## Ba2IrPtIn4 (Amm2), (001) surface, ending in Ba over 2 In and Pt
r²SCAN results
work function: 2.10 eV

## Pt1 Sc1 Sn1 (P-62c), (11-22) surface, terminated by half a layer of Pt over ScPt
r²SCAN results
work function: 3.83 eV

## Ca5 In1 Zn2 (I4/mcm), (101) surface, terminated by Ca over Zn
r²SCAN results
work function: 2.84 eV

## MgCu4Sn (F-43m), (110) surface, ending in 2 Cu over MgCu2Sn
r²SCAN results
work function: 4.11 eV

## Ag1 Ir2 Mg3 Y3 (P-62m), (10-10) surface, terminated by half a layer of YMgAg over Mg
r²SCAN results
work function: 3.13 eV

## O11 Sr4 Ti4 (Amm2), (111) surface, terminated by 2 Ti over Sr<sub>2</sub>O<sub>5</sub>
r²SCAN results
work function: 3.02 eV

## In1 Mn2 Ti3 (P4/mmm), (100) surface, terminated by Mn<sub>2</sub>In over 3 Ti
r²SCAN results
work function: 3.72 eV

## TmIr3B2 (P6/mmm), (11-21) surface, ending in Ir over TmIr2B2
r²SCAN results
work function: 4.78 eV